Computed values

Calculations on HCOOH(a) → COOH(a) + H(a) on the Ru(10-15) surface with a preadsorbed oxygen density of 8.9 atoms/nm² (1.35 nm² cell) with harmonic transition-state theory on rev-vdW-DF2 (remark: this method missed its lab check on clean surfaces' barriers; the layer rearranges into a higher form than its reference, and a lower one may exist; the search may have missed a lower arrangement of the layer; any barrier to entering the layer is left out) yield a log10 of the probability of reaction per impinging gas molecule at 300 °C, provided the layer does not block it of -4.1.